Calculated properties

## VO2(B) (space group C2/m), (001) surface, 12.3 Å film
GGA-PBE results
average DOS within approximately ±0.2 eV of the Fermi level: 0.450 states/eV per atom
DOS spin polarization near EF: 98.89 %
maximum site-projected spin moment: 0.998 μB

## ferroelectric LiNbO3 (space group R3c)
GW (G₀W₀@PBE) results
theoretical band gap Eg: 5.00 eV
lab value: optical gap 3.81 eV (powder, direct allowed Tauc fit, UV-Visible Tauc plot)

## orthorhombic HfNbTiGeO8 (space group No. 16)
AM05 results
remark: doubtful: the cells may be in different spin or electronic states, so their differences needn't come from the stated change
magnetic moment per atom: 0.03 Bohr magnetons per atom

## monoclinic InGaAl2Sb4 (space group No. 8), (010)-oriented surface, 8.8 Å thick film
GGA-PBEsol results
theoretical band gap Eg: 0.65 eV

## rhombohedral AgInAsI (space group No. 160), (11-20)-oriented surface, 8.6 Å thick film
LDA results
ionisation energy: 5.48 eV

## Ti3NiO6 (space group R3), N substituting for O (site 1 of 2), 8.33% N
GGA-PBE results
remark: doubtful: the run may have ended in a false, metastable or unconverged electronic or spin state
total spin moment ms of the cell: 0.939 μB
maximum site-projected spin moment: 1.135 μB

## ZnS, (10-10) film, about 13 Å thick, with Te for the outermost S
GGA-PBEsol results
ionisation energy: 4.49 eV

## Ta2VC3 (space group Immm), (001) surface, 9.3 Å film
r²SCAN results
work function Φ: 3.79 eV

## ScInSiGeO7 (space group P1), neutral H interstitial, 33-atom cell, from the pure elements
GGA-PBEsol results
formation enthalpy: 1.20 eV

## hexagonal HfNb5N6 (space group No. 187), point defect O_N (site 3 of 3), x_O = 16.7%
r²SCAN results
unit-cell parameter a: 2.982 Å
lattice parameter c: 16.92 Å
⟨dNN⟩ (dopant site, 6-fold coordination): 2.288 Å
relative change in volume per atom: 0.699 %

## rhombohedral ordered Sn0.25Ge0.75 (space group No. 160), (11-20)-oriented surface, H-passivated thin film, t = 8.3 Å
PBE+D3(BJ) results
ionisation energy: 4.35 eV

## Sr3Ca5 (space group I4/mmm)
BLYP results
remark: doubtful: it includes the strain energy of another functional's geometry
formation energy from the elements: 0.02 eV atom⁻¹